Formula, Space group, System, experimental value, Method, Remark, Result
CoSnF₆, R3̄, "(101̄0) facet, film 6.0 angstroms in thickness", -, PBEsol, -, surface energy 0.48 J/m²
TiOBr (titanium oxybromide), Pmmn, -, -, PBEsol+DMFT, -, largest lasting moment of a d shell in the paramagnet 0.191 μB; largest instantaneous moment of a d shell 1.385 μB
AgHg₂AlS₄, I4̄2m, "(100) facet, film 14.4 angstroms in thickness", -, vdW-DF3-opt1, -, ionization potential 6.41 eV
cubic dicalcium stannide, -, -, "Ca2Sn (Pnma): density = 3.47 g/cm³ (single crystal, 273 K)", r²SCAN, -, lattice constant a 7.544 Å; density 3.076 g/cm³; mean distance to the nearest neighbour 3.267 Å; shortest distance between two atoms 3.267 Å
Sr3Zn6Al3Si2Ge, C2, -, -, r²SCAN, -, volume 19.7 Å³ per atom
Ti₂MoCu, Fm3̄m, "(110) facet, film 8.7 angstroms in thickness", -, HSEsol, -, density of states within about 0.2 eV of the Fermi level 0.692 states/eV per atom
Sr2Rh4Sn3Sb, P-4m2, "neutral Sn vacancy (4-fold site), 30-atom cell", -, SCAN+rVV10, -, density of states within about 0.4 eV of the Fermi level 0.557 states/eV per atom
LuIrSn, P-62m, -, -, r²SCAN, -, energy of formation -0.90 eV per atom
BaInTaO₅, -, "thin film exposing the (110) face, around 11 Å in thickness, indices relative to the ordered structure's axes", -, WC, -, electron affinity 2.60 eV
TiPdTe4, P-3m1, "Co substituting for Pd, 1 in 4", -, PET-OMat-S (machine-learned potential), doubtful: it includes the strain energy of another functional's geometry, substitution energy 0.09 eV
EuCuGa₃, I4mm, -, -, r²SCAN, not the ground state, density of states within about 0.2 eV of the Fermi level 0.840 states/eV per atom; spin polarisation near the Fermi level 61.95 %; largest spin moment on one atom 6.789 μB
HfTiSe₄, P2/m, -, -, optPBE-vdW, -, density of states within about 0.4 eV of the Fermi level 0.283 states/eV per atom; energy of mixing from HfSe2 and TiSe2 in the P-3m1 structure 15.38 meV/atom
CdSn₃Se₄, R3̄m, "(101̄0) facet, film 6.0 angstroms in thickness", -, PBEsol, -, surface energy 0.38 J/m²
Ta₂Se, P4/nmm, "Cd_{Ta} center (13-fold site), 1 out of 16", -, rev-vdW-DF2, -, density of states within about 0.4 eV of the Fermi level 0.467 states/eV per atom
HfNbCoSi2, C2/m, "(010) surface, 3.8 Å film", -, PBEsol, -, surface energy 2.64 J/m²
Mg16O4AsS11, Cm, -, -, r2SCAN+D3(BJ)-ATM, -, largest spin moment on one atom 0.467 μB